Simulation summary

Ti3SiC2 (P63/mmc), Re migration by the vacancy mechanism, on Si's site, paired with a vacancy of Si
functional: r2SCAN meta-GGA
remark: this method missed its lab check; diffusion in real samples may be far faster
activation energy for diffusion including the vacancy formation energy relative to bulk silicon: 3.17 eV

reaction AlH(Cp)* → Al(Cp)* + H* on Al-terminated Ni2Al3(10-11)
functional: harmonic transition-state theory on rev-vdW-DF2
remark: this method missed its lab check on barriers
log₁₀ of the forward rate constant k<sub>f</sub> (s⁻¹) at 200 °C: 11.2
log₁₀ of the forward rate constant k<sub>f</sub> (s⁻¹) at 300 °C: 11.8
log₁₀ of the forward rate constant k<sub>f</sub> (s⁻¹) at 400 °C: 12.2
common logarithm of the rate constant of the back reaction in s⁻¹ per site, at 300 °C and unit coverages: 10.1

aqueous-phase Si–N bond scission by H<sub>3</sub>PO<sub>4</sub> + H<sub>3</sub>O⁺ in the SiCN model cluster Si(CH<sub>3</sub>)(NH<sub>2</sub>)<sub>2</sub>-NHSiH<sub>3</sub>, associative route in 1 M pre-associated etchant with 3 extra explicit solvent waters
functional: ωB97M-V/SMD//B3LYP-D4
remark: this method missed its lab check
free energy of the pre-reaction complex with respect to the isolated reactants at 25 °C: -36.4 kJ mol⁻¹
ΔG of TS1 for Si-O bond formation at 25 °C with respect to the separate reactants: -22.4 kJ mol⁻¹
Gibbs free energy at 25 °C of adduct intermediate Int1 referenced to the infinitely separated reactants: -91.3 kJ mol⁻¹
Gibbs energy ΔG of transition state 2 (transfer of hydrogen) relative to the infinitely separated reactants at 25 °C: -48.8 kJ mol⁻¹
second-intermediate free energy referenced to the free reactants (adduct, 25 °C): -66.0 kJ mol⁻¹
Gibbs free energy of TS3 (Si-N bond cleavage) relative to the separated reactants at 25 °C: -46.1 kJ mol⁻¹

hydroxylated m-HfO<sub>2</sub>(001) with 7.6 bridging OH/nm², band of the bend of OH bonded to two Hf (mixed with the bend of OH bonded to three Hf; the 4th highest in wavenumber of 4 such; one mode per cell) at the reacting site after the step O-H* + HfCl4 → O-HfCl3* + HCl, A<sub>cell</sub> = 1.1 nm²
functional: DFT (PBEsol)
remark: not checked against measurements; the product may have lower forms; less sure, as it couples to atoms that were held; rough, from few k-points
infrared band strength per cell, summed over the two in-plane axes: 54 km/mol

gas-phase dissociative ionization e⁻ + AsH2(hmds) → AsH(hmds) + H⁺ + 2 e⁻, hmds: bis(trimethylsilyl)amido
functional: r2SCAN-D4//ωB97X-D3(BJ)
remark: not checked against measurements
0 K thermochemical limit for the reaction: 16.35 eV

the reaction SiBr2CH3* → SiBrCH3* + Br* on Si-terminated ZrSi2(021) (axes c < a < b)
functional: harmonic transition-state theory on rev-vdW-DF2
remark: this method missed its lab check on barriers; the saddle has no imaginary mode on a rigid slab; further bonds break past the saddle
log₁₀ of the forward rate constant k<sub>f</sub> (s⁻¹) at 200 °C: 10.3
log₁₀ of the forward rate constant k<sub>f</sub> (s⁻¹) at 300 °C: 10.8
log₁₀ of the forward rate constant k<sub>f</sub> (s⁻¹) at 400 °C: 11.1
common logarithm of the rate constant of the back reaction in s⁻¹ per site, at 300 °C and unit coverages: 4.5

hydroxylated monoclinic ZrO<sub>2</sub>(-111) surface (4.5 bridging OH/nm²), Cl atom (bonded to Si) of intact adsorbed SiCl4, adsorbate coverage of 0.75 per nm²
functional: r2SCAN+rVV10
remark: partly dissociated, with a bond stretched by over 18%; a bond of the surface opens
Cl-Si bond distance: 2.15 Å
height above the topmost non-hydrogen atom of the adsorbate-free surface: 3.2 Å

reaction Ru(dmbd)(CO)3* → Ru(CO)3* + dmbd* on Al-terminated RuAl(100) precovered with 6.2 CH3 per nm², 1.61 nm² cell, dmbd: 2,3-dimethylbutadiene
functional: RPBE//rev-vdW-DF2
remark: a lower path may have been missed; DFT didn't follow the whole path
E<sub>TS</sub> relative to the gas-phase reactant: 2.96 eV

amorphous In-Ga mixed oxide with a molar In-to-Ga ratio of 2:1, O atom (neighbours In at 2.08 Å (which has 4 O), In at 2.23 Å (5 O), In at 2.24 Å (6 O); 3.19 Å from the defect) at interstitial H (charge -1; as H on metal; nearest metals In at 1.8 Å, In at 2.0 Å, In at 2.1 Å, Ga at 3.2 Å and In at 3.5 Å)
functional: HSE06 ΔSCF on r2SCAN geometries
remark: not checked against measurements; a learned potential made the glass; usually not the lowest form at this charge; without the cell's charged background, about 0.2 eV higher per unit of positive charge
O 1s BE shift vs. mean O BE of the defect-free film: -0.08 eV

4H-SiC(0001), with one OH on each top Si atom, band of the torsion of OH bonded to Si (mixed with the motion of the slab's own bonds; 3 modes per cell) at the reacting site before the step O-H* + HfCl4 → O-HfCl3* + HCl, 1.0 nm² cell
functional: r2SCAN+rVV10
remark: an idealized termination; less sure, as it couples to atoms that were held
minimum harmonic wavenumber among the band's modes: 613 cm^-1
highest harmonic frequency in the band: 632 cm^-1

gas-phase protolysis Rh(hfac)(CO)2 + HN(CH3)2 → Rh(N(CH3)2)(CO)2 + Hhfac, Hhfac: hexafluoroacetylacetone (enol), hfac: hexafluoroacetylacetonate
functional: ωB97X-D3(BJ)
molar reaction entropy Δ<sub>r</sub>S at T = 298 K and p = 1 bar: 30.2 J/(mol K)
zero-point vibrational energy contribution to the heat of reaction: -3.1 kJ mol⁻¹

amorphous In-Zn oxide (In:Zn = 2:1), O atom (bonded to 2 In and 2 Zn at 1.95 to 2.22 Å), defect-free, quenched sample 8
functional: HSE06 on r2SCAN geometries
remark: such values missed their lab check; a learned potential made the glass
¹⁷O quadrupolar coupling constant C_Q: 2.51 MHz